Crystal	System	Method	Remark	Result
bare (111) face of copper	reaction [C4H9S]* + Ru(EtCp)(NC4H4) → EtCp* + [C4H9S]Ru(NC4H4) (Ru(EtCp)(NC4H4) = (ethylcyclopentadienyl)(pyrrolyl)ruthenium) at a full inhibitor layer of butanethiol (bound by BuSH → C4H9S* + ½ H2; 6.1 per nm²), supercell area 1.48 nm², p_gas = 10 Pa	transition-state theory on rev-vdW-DF2//r2SCAN+rVV10	not checked against measurements; a structure isn't fully relaxed; a surface atom is drawn up, over an unknown barrier; an inhibitor lifts off the surface, over an unknown barrier; from a constrained structure, not a true saddle; the final products' energy is unknown; with estimated vibrations	lg(r_net / s⁻¹) per site, competing pathways excluded, T = 150 °C -49.7; lg(r_net / s⁻¹) per site, competing pathways excluded, T = 250 °C -40.3; lg(r_net / s⁻¹) per site, competing pathways excluded, T = 350 °C -33.9
amorphous HfO2 with 6.7 OH per nm²	reaction Hf(NMe2)4 → HfC8H24N4(H)* (in which the surface's O-H bond parts, with what it took from the surface in brackets; Hf(NMe2)4 = tetrakis(dimethylamido)hafnium) at a full inhibitor layer of dichlorodimethylsilane (bound by SiMe2Cl2 + H* → SiC2H6Cl* + HCl; 3.3 per nm²), less one molecule per cell,, 1.19 nm² cell, gas at 10 Pa	transition-state theory on r2SCAN+rVV10	not checked against measurements; a product has no bond to the surface, and might desorb; one patch of a glass that a learned potential made; the product can fall back, so it assumes a further step that takes 1 s; with estimated vibrations	lg(r_net / s⁻¹) per site, competing pathways excluded, T = 150 °C -15.9; lg(r_net / s⁻¹) per site, competing pathways excluded, T = 250 °C -16.8; lg(r_net / s⁻¹) per site, competing pathways excluded, T = 350 °C -17.5
amorphous MoO3, OH coverage 4.1 nm⁻² (native MoOx model)	reaction Mo(PhEt)2 → Mo(PhEt)* + PhEt (Mo(PhEt)2 = bis(ethylbenzene)molybdenum), supercell area 1.46 nm², p_gas = 10 Pa	transition-state theory on HSE06-D3(BJ)//r2SCAN+rVV10	r2SCAN+rVV10 missed its lab check on sticking probabilities; a lower path may exist; an upper limit; from a constrained structure, not a true saddle; one patch of a glass that a learned potential made; the final products' energy is unknown; the product isn't quite the equation's; with estimated vibrations	lg(r_net / s⁻¹) per site, competing pathways excluded, T = 150 °C 1.3; lg(r_net / s⁻¹) per site, competing pathways excluded, T = 250 °C 3.4; lg(r_net / s⁻¹) per site, competing pathways excluded, T = 350 °C 4.0; lg(r_net / s⁻¹) per site, competing pathways excluded, T = 450 °C 4.0
amorphous SiO2 with 4.1 OH/nm²	reaction O-H* + MoO2Cl2 → O-MoO2Cl* + HCl at a full inhibitor layer of (dimethylamino)dimethyl(octyl)silane (bound by SiMe2(nOct)(NMe2) + H* → SiC10H23* + C2H7N; 2.8 per nm²), supercell area 1.45 nm², p_gas = 10 Pa	transition-state theory on optB88-vdW//r2SCAN+rVV10	not checked against measurements; an unconfirmed saddle; one patch of a glass that a learned potential made; the separated products may be too high; the slab has a lower form; with estimated vibrations	lg(r_net / s⁻¹) per site, competing pathways excluded, T = 250 °C -16.1; lg(r_net / s⁻¹) per site, competing pathways excluded, T = 400 °C -12.5; lg(r_net / s⁻¹) per site, competing pathways excluded, T = 550 °C -10.3
amorphous WO3 with 4.1 OH per nm² (a model of tungsten's native oxide), carrying the product of MoO2(acac)2 → MoO2(acac)* + acac*	reaction MoO2(acac)* + H2 → (MoO2(acac)·H2)* (with its H-H bond parted), 1.46 nm² cell, gas at 10 Pa	transition-state theory on optB88-vdW//r2SCAN+rVV10	not checked against measurements; a spin crossing wasn't calculated; one patch of a glass that a learned potential made; other bonds change too; the path was followed in a higher electronic state; the precursor's own reaction is doubtful; with estimated vibrations	lg(r_net / s⁻¹) per site, competing pathways excluded, T = 150 °C -16.8; lg(r_net / s⁻¹) per site, competing pathways excluded, T = 250 °C -13.3; lg(r_net / s⁻¹) per site, competing pathways excluded, T = 350 °C -12.5; lg(r_net / s⁻¹) per site, competing pathways excluded, T = 450 °C -12.3
bare (0001) face of ruthenium	reaction [C9H15N2]* + HfCl4 → Cl* + [C9H15N2]HfCl3* at a full inhibitor layer of 1,3-diisopropylimidazol-2-ylidene (bound by IiPr → C9H15N2* + ½ H2; 1.9 per nm²), supercell area 1.57 nm², p_gas = 10 Pa	transition-state theory on rev-vdW-DF2//r2SCAN+rVV10	not checked against measurements; with estimated vibrations	lg(r_net / s⁻¹) per site, competing pathways excluded, T = 150 °C -21.3; lg(r_net / s⁻¹) per site, competing pathways excluded, T = 250 °C -17.4; lg(r_net / s⁻¹) per site, competing pathways excluded, T = 350 °C -14.9
bare W(110)	reaction Ru(EtCp)2 → Ru(EtCp)* + EtCp* (Ru(EtCp)2 = bis(ethylcyclopentadienyl)ruthenium) at a full inhibitor layer of aniline (bound by aniline → C6H6N* + ½ H2; 2.7 per nm²), 1.48 nm² cell, gas at 10 Pa	transition-state theory on rev-vdW-DF2//r2SCAN+rVV10	not checked against measurements; a structure isn't fully relaxed; from a constrained structure, not a true saddle; the final products' energy is unknown; with estimated vibrations	lg(r_net / s⁻¹) per site, competing pathways excluded, T = 150 °C -48.7; lg(r_net / s⁻¹) per site, competing pathways excluded, T = 250 °C -39.8; lg(r_net / s⁻¹) per site, competing pathways excluded, T = 350 °C -33.6
amorphous Si3N4 with 4.3 NH2 and 4.3 NH per 100 Å² of surface	reaction [C5H7O2]* + Ru(C6H6)(chd) → [C5H7O2]Ru(C6H6)* + chd (Ru(C6H6)(chd) = (benzene)(1,3-cyclohexadiene)ruthenium) at a full inhibitor layer of acetylacetone (enol) (bound by Hacac + NH2* → C5H7O2* + NH3; 3.4 per nm²), supercell area 1.16 nm², p_gas = 10 Pa	transition-state theory on r2SCAN+rVV10	not checked against measurements; from a constrained structure, not a true saddle; its edge-sharing tetrahedra may be unusually reactive; one patch of a glass that a learned potential made; the products lie above the transition state; the slab has a lower form; with estimated vibrations	lg(r_net / s⁻¹) per site, competing pathways excluded, T = 150 °C -29.3; lg(r_net / s⁻¹) per site, competing pathways excluded, T = 250 °C -23.0; lg(r_net / s⁻¹) per site, competing pathways excluded, T = 350 °C -19.0
bare (110) face of molybdenum	reaction [C7H5O2]* + MoO2Cl2 → Cl* + [C7H5O2]MoO2Cl* at a full inhibitor layer of benzoic acid (bound by PhCOOH → C7H5O2* + ½ H2; 2.0 per nm²), supercell area 1.54 nm², p_gas = 10 Pa	transition-state theory on r2SCAN+rVV10	not checked against measurements; a lower path may exist; from a constrained structure, not a true saddle; the product can fall back, so it assumes a further step that takes 1 s; the top may be a constrained point on the way into the layer; with estimated vibrations	lg(r_net / s⁻¹) per site, competing pathways excluded, T = 250 °C -13.2; lg(r_net / s⁻¹) per site, competing pathways excluded, T = 400 °C -10.3; lg(r_net / s⁻¹) per site, competing pathways excluded, T = 550 °C -8.5
amorphous Al2O3 with 7.2 OH/nm²	reaction GaCl3 → GaCl2* + Cl* at a full inhibitor layer of aniline (bound by aniline + OH* → C6H6N* + H2O; 4.5 per nm²), less one molecule per cell,, supercell area 1.11 nm², p_gas = 10 Pa	transition-state theory on optB88-vdW//r2SCAN+rVV10	not checked against measurements; from a constrained structure, not a true saddle; one patch of a glass that a learned potential made; the product can fall back, so it assumes a further step that takes 1 s; the slab has a lower form; the top may be a constrained point on the way into the layer; with estimated vibrations	lg(r_net / s⁻¹) per site, competing pathways excluded, T = 150 °C 1.4; lg(r_net / s⁻¹) per site, competing pathways excluded, T = 250 °C -0.7; lg(r_net / s⁻¹) per site, competing pathways excluded, T = 350 °C -2.7
clean TiN(100) surface	reaction [C3H5O]* + Ru(EtCp)2 → EtCp* + [C3H5O]Ru(EtCp)* (Ru(EtCp)2 = bis(ethylcyclopentadienyl)ruthenium) at a full inhibitor layer of acetone (bound by acetone → C3H5O* + ½ H2; 3.4 per nm²), supercell area 1.78 nm², p_gas = 10 Pa	transition-state theory on rev-vdW-DF2//r2SCAN+rVV10	not checked against measurements; from a constrained structure, not a true saddle; the final products' energy is unknown; with estimated vibrations	lg(r_net / s⁻¹) per site, competing pathways excluded, T = 150 °C -52.3; lg(r_net / s⁻¹) per site, competing pathways excluded, T = 250 °C -42.5; lg(r_net / s⁻¹) per site, competing pathways excluded, T = 350 °C -35.8
amorphous Ta2O5 at 4.7 OH·nm⁻² bearing the O-Ru(EtCp)* species left when Ru(EtCp)(NC4H4) reacts with O-H* and loses its pyrrolyl ligand as pyrrole	reaction Ru(EtCp)* + H2 → RuH* + EtCpH, supercell area 1.27 nm², p_gas = 10 Pa	transition-state theory on r2SCAN+rVV10	not checked against measurements; a lower path may exist; one patch of a glass that a learned potential made; the product can fall back, so it assumes a further step that takes 1 s; the slab has a lower form	lg(r_net / s⁻¹) per site, competing pathways excluded, T = 150 °C -12.3; lg(r_net / s⁻¹) per site, competing pathways excluded, T = 250 °C -11.8; lg(r_net / s⁻¹) per site, competing pathways excluded, T = 350 °C -9.1; lg(r_net / s⁻¹) per site, competing pathways excluded, T = 450 °C -6.8
hydroxylated wurtzite ZnO(0001), with 5.6 bridging OH per nm²	reaction O-H* + Ru(dmbd)(CO)3 → O-Ru(CO)3(dmbd·H)* (Ru(dmbd)(CO)3 = tricarbonyl(2,3-dimethylbutadiene)ruthenium), 1.08 nm² cell, gas at 10 Pa	transition-state theory on HSE06-D3(BJ)//r2SCAN+rVV10	r2SCAN+rVV10 missed its lab check on sticking probabilities; a lower path may exist; a lower, reacted state exists; the polar slab has an unscreened field; the product can fall back, so it assumes a further step that takes 1 s; with estimated vibrations	lg(r_net / s⁻¹) per site, competing pathways excluded, T = 150 °C -13.0; lg(r_net / s⁻¹) per site, competing pathways excluded, T = 250 °C -10.9; lg(r_net / s⁻¹) per site, competing pathways excluded, T = 350 °C -10.7; lg(r_net / s⁻¹) per site, competing pathways excluded, T = 450 °C -11.5
hydroxylated (0001) face of hexagonal La2O3 at an areal OH density of 10.0 nm⁻²	reaction [C4H9S]* + MoO2Cl2 → Cl* + [C4H9S]MoO2Cl at a full inhibitor layer of butanethiol (bound by BuSH + OH* → C4H9S* + H2O; 5.8 per nm²), less one molecule per cell,, supercell area 1.20 nm², p_gas = 10 Pa	transition-state theory on rev-vdW-DF2//r2SCAN+rVV10	not checked against measurements; from a constrained structure, not a true saddle; other bonds change too; the products lie above the transition state; the slab has a lower form; the surface has many forms, and lower ones may exist; with estimated vibrations	lg(r_net / s⁻¹) per site, competing pathways excluded, T = 250 °C 0.3; lg(r_net / s⁻¹) per site, competing pathways excluded, T = 400 °C -0.1; lg(r_net / s⁻¹) per site, competing pathways excluded, T = 550 °C -0.3
Ge(100)-(2×1), with one H on each dimer atom	reaction Ge-H* + SiHCl3 → Ge-SiHCl2* + HCl, 1.28 nm² cell, gas at 10 Pa	transition-state theory on ωB97M-V//r2SCAN+rVV10	r2SCAN+rVV10 missed its lab check on sticking probabilities; with estimated vibrations	lg(r_net / s⁻¹) per site, competing pathways excluded, T = 150 °C -18.5; lg(r_net / s⁻¹) per site, competing pathways excluded, T = 250 °C -14.9; lg(r_net / s⁻¹) per site, competing pathways excluded, T = 350 °C -12.4; lg(r_net / s⁻¹) per site, competing pathways excluded, T = 450 °C -10.6
2×1 reconstruction of Si(100) with one OH and one H coadsorbed on each dimer and OH at the same end of every dimer in a row	reaction O-H* + Hf(NEtMe)4 → O-Hf(NEtMe)3* + HNEtMe (Hf(NEtMe)4 = tetrakis(ethylmethylamido)hafnium), supercell area 1.18 nm², p_gas = 10 Pa	transition-state theory on rev-vdW-DF2//r2SCAN+rVV10	this method missed its lab check on sticking probabilities; an upper limit; crowded by its periodic images; no saddle was found	lg(r_net / s⁻¹) per site, competing pathways excluded, T = 150 °C 4.1; lg(r_net / s⁻¹) per site, competing pathways excluded, T = 250 °C 4.1; lg(r_net / s⁻¹) per site, competing pathways excluded, T = 350 °C 4.0; lg(r_net / s⁻¹) per site, competing pathways excluded, T = 450 °C 4.0